Calculated properties

PET-OMAD-S (machine-learned potential) run on NbPd9Ag2 intermetallic [P4/mmm], Cd-for-Ag substitution (Cd_Ag), 1 in 4 finished: substitution energy = -1.01 eV
r2SCAN+rVV10 run on Ti13Co2 [P-1], neutral Ti vacancy (site 2 of 7), 30-atom cell, Ti-rich finished: defect formation energy = 1.34 eV
r²SCAN run on FeSi-type PdAl, Ni-for-Pd substitution (Ni_Pd), 1 in 16 finished: substitution energy = 0.77 eV
optB86b-vdW run on NbW3MoC5 (niobium tungsten molybdenum carbide) [P3m1] finished: density of states within about 0.4 eV of the Fermi level = 0.311 states/eV per atom
PET-MAD-S 1.6 (machine-learned potential) run on ordered Sn0.25Ge0.75 [Pmm2] finished: volume = 26.0 Å³ per atom
GGA-PBEsol run on anti-ThCr2Si2-type Gd2BiO2(100) surface, 5.8 Å film (remark: doubtful) finished: work function = 2.92 eV
BEEF-vdW run on YFe4P11Se [Cm] finished: calculated gap between filled and empty levels = 0.000 eV
HSE run on Zr2CoGa3 intermetallic, (10-10) film, about 9 Å thick (on the ordered crystal's own axes), with Al for the outermost Ga finished: calculated band gap = 0.00 eV